First-principles data

Formula; Symmetry; Theory; ΔEf [eV/atom]
GaCs4Br5; I4; DFT-PBEsol; -1.62